Computed values

Calculations on Cu2O7V2 [C2/c] with r²SCAN+U yield a mean Bader charge (Cu) of 1.23 e, a mean Bader charge (V) of 2.33 e and a mean Bader charge (O) of -1.02 e.